Calculated properties

RhF6 adsorbed on the Rh(111) surface precovered with 7.9 × 10^14 CO/cm² (surface cell area 1.01 nm²) was studied in rev-vdW-DF2, where its net Bader charge of the adsorbate equals -1.23 e, its adsorption-induced work function change equals 0.74 eV and its harmonic ν_max of the adsorbate equals 635 cm^-1.

SiH3 adsorbed on the Si-terminated NbSi2(10-12) surface pre-covered by 9.1 Cl nm⁻² (surface cell area 1.53 nm²) was studied in rev-vdW-DF2 (remark: the surface itself rearranges; the layer rearranges into a lower form than its reference; an adsorbed state may be short-lived; the layer has a lower arrangement that the search missed; the search may have missed a lower arrangement of the layer; may include a further rebuilding of the surface), where its net Bader charge of the adsorbate equals 0.17 e, its adsorption-induced work function change equals -0.07 eV and its harmonic ν_max of the adsorbate equals 2249 cm^-1.

SiCl4 adsorbed on Ru/Si-terminated CsCl-type RuSi(110) precovered with 16.5 Ru per nm² (surface cell area 0.97 nm²) was studied in rev-vdW-DF2 (remark: the program warned about an electronic state), where its net Bader charge of the adsorbate equals 0.00 e, its adsorption-induced work function change equals -0.99 eV and its harmonic ν_max of the adsorbate equals 599 cm^-1.

Within r2SCAN+rVV10, WF6 adsorption complex on hydroxylated α-Al2O3(1-102) (4.1 terminal OH/nm², 4.1 bridging OH/nm²) (molecularly adsorbed at 0.82 per nm²) (remark: a bond of the surface opens) is found to have a net Bader charge of the adsorbate of -0.58 e and a VL shift upon adsorption of 0.42 eV.

Within rev-vdW-DF2, SiH3 adsorbed on a Co/Si-terminated CoSi(100) slab already carrying 0.6 iPr-dad per nm² (1.56 nm² cell, iPr-dad: 1,4-diisopropyl-1,4-diazabutadiene) is found to have a net Bader charge of the adsorbate of 0.01 e, an adsorption-induced work function change of 0.03 eV and a harmonic ν_max of the adsorbate of 2075 cm^-1.

PH3 on 1 ML H-capped Ge(110) (one H atop each top Ge) (molecularly adsorbed at 0.74 per nm²) was studied in r2SCAN+rVV10, where its net Bader charge of the adsorbate equals 0.00 e and its VL shift upon adsorption equals -0.10 eV.

SiI2OCH(CH2N(CH3)2)(CH3) adsorbed on Ni/Si-terminated NiSi(111) precovered with 10.4 O per nm² (surface cell area 1.54 nm²) was studied in rev-vdW-DF2 (remark: the surface itself rearranges; the layer rearranges into a lower form than its reference; an adsorbed state may be short-lived; may include a further rebuilding of the surface), where its net Bader charge of the adsorbate equals -0.06 e, its adsorption-induced work function change equals -0.92 eV and its harmonic ν_max of the adsorbate equals 3095 cm^-1.

N2H4 adsorbed on the Ru(10-15) surface precovered with 8.9 × 10^14 NH/cm² (surface cell area 1.35 nm²) was studied in rev-vdW-DF2, where its net Bader charge of the adsorbate equals 0.08 e, its adsorption-induced work function change equals -0.28 eV and its harmonic ν_max of the adsorbate equals 3356 cm^-1.